First-principles data

(111)-stacked superlattice of perovskite-structured SrTiO3 and CaHfO3, 3/1 period, free-standing, rhombohedral R3, a_pc ≤ b_pc ≤ c_pc by DFT (PBEsol) (remark: the same calculation in r2SCAN+rVV10 missed its lab check; the cell is polar, so this may be a frozen ferroelectric's response; omits the quantum motion that keeps real SrTiO3 non-polar) → soft-mode fraction of the ionic dielectric tensor component ε_ion,aa 0.38, fraction of the c-axis ionic permittivity due to the soft mode 0.38
perovskite BaTiO3, (001) film at 0% biaxial strain, space group R3m, pseudocubic axes a ≤ b by r²SCAN+rVV10 (remark: this method missed its lab check; the cell is polar, so this may be a frozen ferroelectric's response; r2SCAN+rVV10 missed a lab check of how strain shifts anatase's soft mode) → soft-mode fraction of the ionic dielectric tensor component ε_ion,aa 0.23, soft-mode fraction of the ionic dielectric tensor component ε_ion,bb 0.23
anatase TiO2 with 2 Dy for Ti and 1 O vacancy in 8 formula units, lowest arrangement found, stress-free, space group P1, the ideal anatase cell's axes a ≤ b by r²SCAN+rVV10 (remark: this method missed its lab check; the anatase cell is probably only metastable; the anatase cell may be better seen as another phase, as it has trigonal-prismatic sites; the anatase cell is partly reconstructed) → soft-mode fraction of the ionic dielectric tensor component ε_ion,aa 0.14
Be-substituted rocksalt MgO (3 Be_Mg per 16-f.u. cell), SQS, no configurational averaging, zero stress, space group: P1, pseudocubic axes: a ≤ b ≤ c by DFT (LDA) (remark: the same calculation in r2SCAN+rVV10 missed its lab check) → soft-mode fraction of the ionic dielectric tensor component ε_ion,aa 0.10, soft-mode fraction of the ionic dielectric tensor component ε_ion,bb 0.21, fraction of the c-axis ionic permittivity due to the soft mode 0.11